Computed values

According to r²SCAN+rVV10, C8H10MnN4O6 [P21/c, monoclinic] has a formation energy of -0.57 eV atom⁻¹.

According to r²SCAN+U, Cs2Ac2PuO6 [C2/m, monoclinic] has a formation energy of -2.98 eV atom⁻¹.

According to r2SCAN, Ba8SrCa3W4O24 [P-1, triclinic] has a formation energy of -3.05 eV atom⁻¹.

At the r2SCAN level, La3Ni6Ga2 [Im-3m, cubic] shows a formation energy of -0.40 eV atom⁻¹.

According to r²SCAN+rVV10, Na3LaSc2Te6 [C2/m, monoclinic] has a formation energy of -1.47 eV atom⁻¹.

According to r2SCAN, Ca3Au [Cmcm, orthorhombic] has a formation energy of -0.49 eV atom⁻¹.

According to r²SCAN+rVV10, KMnNpSe3 [P21/m] has a formation energy of -1.50 eV atom⁻¹.

At the r2SCAN level, Y2IrAgGa4 [Amm2, orthorhombic] shows a formation energy of -0.67 eV atom⁻¹.

At the r2SCAN level, Ag2PdF4 [I4/mmm, tetragonal] shows a formation energy of -1.25 eV atom⁻¹.

According to r2SCAN, SrNbO3 [I4/mcm] has a formation energy of -3.09 eV atom⁻¹.

At the r2SCAN level, PbPtTiO6 [P-31c] shows a formation energy of -1.61 eV atom⁻¹.

According to r2SCAN, Ta6W [R-3, rhombohedral] has a formation energy of -0.02 eV atom⁻¹.

At the r2SCAN level, Ti5Rh2In4 [Pbam, orthorhombic] shows a formation energy of -0.49 eV atom⁻¹.

According to r2SCAN, FeRu [P4/mmm, tetragonal] has a formation energy of 0.05 eV atom⁻¹.

At the r²SCAN+U+rVV10 level, KSn2VCl8 [P-1, triclinic] shows a formation energy of -1.44 eV atom⁻¹.

At the r2SCAN level, FeTeS [Pmn21, orthorhombic] shows a formation energy of -0.20 eV atom⁻¹.